Calculated properties

compound	symmetry	system	theory	result	measured
K3NaMgCl6	R-3c, #167	-	r2SCAN	enthalpy of formation -2.22 eV atom⁻¹	-
ZrRh6Si4	P-6m2, #187	-	linear response in PBEsol	electron-phonon coupling strength 0.29	-
YSnP2	R-3m, #166	(0001) surface plane	r2SCAN	electron work function 4.93 eV	-
OsRhAl2	Fm-3m	-	r2SCAN	enthalpy of formation -0.83 eV atom⁻¹	-
NaBa2BrO6	Fm-3m, #225	-	r2SCAN	enthalpy of formation -1.56 eV atom⁻¹	-
BaHoCu2O5	P4/mmm, #123	-	PBEsol, harmonic	PBEsol frequency of the lowest zone-center optical mode (imaginary given as negative) 80 cm⁻¹; PBEsol maximum zone-center phonon frequency without the nonanalytic term 547 cm⁻¹; lowest cell-doubling zone-boundary phonon frequency from PBEsol (imaginary frequencies given as negative) 51 cm⁻¹; most negative phonon frequency (PBEsol, 0 if no imaginary modes) 0 cm⁻¹; ω_max (PBEsol phonons) 547 cm⁻¹; average phonon frequency (PBEsol) 273 cm⁻¹	-
NaBaC8	P3m1, #156	-	r2SCAN+rVV10	net magnetic moment μ 0.00 μB per atom	-
Pd3Sb	Cmcm, #63	-	r2SCAN	enthalpy of formation -0.40 eV atom⁻¹	-
rammelsbergite (NiAs2)	Pnnm	-	r2SCAN	density 7.10 g/cm³; formation energy with respect to competing phases -55 meV per atom; cohesive energy (E_coh) 3.74 eV atom⁻¹; D(E_F) 0.39 per eV per atom	density = 7.1 g/cm³ (rammelsbergite, specific gravity)
AgScOBr	Pmmn, #59	-	r2SCAN+rVV10	lowest plasma energy ħω_p over all polarisations 0.17 eV; solar absorptance of a flat surface 59 %; −Re(ε)/Im(ε) at a wavelength of 633 nm 0.00; reflectivity R(λ = 633 nm) 34 %; absolute reflectance anisotropy between polarizations at 633 nm 36 points	-
ThHfZr2N4	R3m, #160	-	r2SCAN+rVV10	density 10.40 g/cm³; formation energy with respect to competing phases 38 meV per atom; cohesive energy (E_coh) 7.48 eV atom⁻¹; D(E_F) 0.29 per eV per atom	-
ZnBr3Cl	Pmma, #51	-	r2SCAN+rVV10	computed E_g^dir 1.56 eV	-
Li2O	Fm-3m	-	PBE0	computed E_g^dir 7.92 eV; density 2.08 g/cm³	density = 2 g/cm³ (293 K)
NaReN2	P63/mmc, #194	-	r2SCAN	pressure coefficient of the highest zone-center phonon frequency 3.19 cm⁻¹ per GPa; mode Grüneisen parameter of the highest-frequency zone-center phonon 0.73; pressure slope dν/dP of the highest-wavenumber Raman band 2.96 cm⁻¹ per GPa; minimum Grüneisen parameter of zone-center modes above 50 cm⁻¹ 0.68; bulk modulus from hydrostatic compression 187 GPa; highest Γ-point phonon frequency without LO–TO splitting 819 cm⁻¹	-
Ta2WOs	P4/mmm, #123	-	r2SCAN	enthalpy of formation -0.35 eV atom⁻¹	-
Mg2IrH3	Fmmm	-	isotropic Eliashberg theory in r2SCAN	r2SCAN superconducting transition temperature from isotropic Eliashberg theory 0.0 K	-
AgSnBSe4	I-4, #82	-	r2SCAN+rVV10	static k value 11.0	-
HfGe	Cmcm	-	r2SCAN	ρ(300 K) for 8 nm × 8 nm wire from r2SCAN 42.1 μΩ cm	-
zirconium diarsenide	Pnma, #62	-	r2SCAN+rVV10	width of the hyperbolic energy window 0.00 eV; CIELAB chroma 1; lightness in CIE L*a*b* colour space 76; a* (CIE 1976 L*a*b*) 0.00; CIELAB b* -1; lowest plasma energy ħω_p over all polarisations 1.20 eV	-
Zr3Bi	Pm-3n	-	r2SCAN	computed electronic band gap 0.00 eV	band gap = 0 eV (A15, a metal, no gap)
Mg2ZnAsN	P4/mmm	-	r2SCAN	r2SCAN high-frequency relative permittivity 12.01	-
Rb4Be3P3Br	P-6m2, #187	-	r2SCAN+rVV10	net magnetic moment μ 0.00 μB per atom	-
half-Heusler HfIrSb	-	start: r²SCAN	GW (G0W0@r2SCAN)	computed electronic band gap 1.61 eV	-
cubic perovskite LaCuO3	-	-	r2SCAN+rVV10	enthalpy of formation -2.32 eV atom⁻¹	-